Computed values

## orthorhombic SnTi2Zn (#47), (110) facet, 7.1 Å thick
PBEsol results
surface energy: 1.4 J/m2

## tetragonal Al2Y3 (#136), (100) facet, 8.2 Å thick
r2SCAN results
remark: doubtful: it includes the strain energy of another functional's geometry
surface energy: 1.3 J/m2

## PtAg3Cu4 (R3m), (11-20) surface, 5.4 Å film
EAM (force field) results
surface energy: 1.5 J/m2

## CoCu3 (C2/c), (001) surface, 5.3 Å film
MEAM (force field) results
surface energy: 1.5 J/m2

## CsCl-type AlIr, (110) facet, 6.3 Å thick
PBE results
remark: doubtful: it includes the strain energy of another functional's geometry
surface energy: 2.1 J/m2

## NiAl (R-3m), (11-20) surface, 8.2 Å film
optB88-vdW results
remark: doubtful: it includes the strain energy of another functional's geometry
surface energy: 1.7 J/m2

## rocksalt hafnium mononitride, (001) facet, 4.5 Å thick
revPBE results
remark: doubtful: it includes the strain energy of another functional's geometry
surface energy: 1.3 J/m2

## Mg3ZnO4 (R-3m), (11-20) surface, 7.6 Å film
rigid-ion Morse (force field) results
surface energy: 2.0 J/m2

## rhombohedral LaNaOSe (#160), (11-20) facet, 8.0 Å thick
SevenNet-0+D3(BJ) (machine-learned potential) results
surface energy: 0.7 J/m2

## tetragonal Ag2Sc (#139), (110) facet, 7.6 Å thick
PET-OMAD-S (machine-learned potential) results
surface energy: 1.2 J/m2

## orthorhombic Cu2Ni (#71), (010) facet, 8.8 Å thick
PBE results
remark: doubtful: it includes the strain energy of another functional's geometry
surface energy: 1.7 J/m2

## alpha-thorium orthosilicate, (110) facet, 12.6 Å thick
SevenNet-0 (machine-learned potential) results
surface energy: 1.1 J/m2